## Cd4 Mg1 S5 in I4̄, no. 82
LDA results
electron effective mass m*: 0.14 m₀

## Al1 Ga1 O8 P2 in C2, no. 5
GGA-PBEsol results
ΔEf: -2.43 eV/atom